Computed values

formula; symmetry; system; theory; remark; result
rutile niobium dioxide; -; -; r²SCAN+SOC; -; "density of states N(E) averaged over approximately E_F ± 0.2 eV 0.469 states/eV per atom; energy relative to the I41/a phase 47.21 meV/atom"
Ag2Al2S3Te; #5; -; MS-PBEl; doubtful; hole eff. mass (directional harmonic avg.) 0.622 m_0
RuFe2ZnC; #123; +3.6% uniaxial strain along [001]; WC; -; mean atomic volume 11.5 A^3/atom
cubic perovskite barium zirconate; -; -1% biaxial strain in the (110) plane; GLLB-SC; -; m_e* 0.57 m_0
Na2ZnSiS4; #7; -; PET-MAD-S 1.6 (machine-learned potential); -; "polycrystalline shear modulus in the Voigt-Reuss-Hill approximation 12.57 GPa; polycrystalline Young's modulus (Hill) 33.15 GPa; ν (Hill average) 0.318; longitudinal sound speed in the polycrystalline material 4.347 km s⁻¹; transverse wave speed c_T in a polycrystalline solid 2.245 km s⁻¹; elastic Debye temperature θ_D 266.0 K"
P4Te3; #166; -; GGA-PBEsol; doubtful: it relaxed to a cell whose proportions differ from the given one's by over 8%; E_form 0.17 eV per atom
Ga2In3N5; I4/mmm; -; OFR2; -; mean atomic volume 11.5 A^3/atom
Zr2MnCu; #71; -; r2SCAN meta-GGA; -; "density of states N(E) averaged over approximately E_F ± 0.4 eV 0.778 states/eV per atom; energy per atom referenced to the P4/mmm-ordered phase with 33% unlike pairs 27.02 meV/atom"